Crystal	System	Method	Remark	p-projected spin magnetization within the atom's PAW sphere [electrons]
monoclinic hafnium oxide	$\mathrm{N_{O}}$–$\mathrm{Nb_{Hf}}$ pair, charge +1, spin 1/2, on the O site with 3 Hf at a mean 2.08 Å, about C1 symmetry, nucleus: N with 1 Nb at 2.01 Å and 2 Hf at 2.17 to 2.23 Å, part of the defect and with the most spin	HSE06	this charge is never the stable one	0.516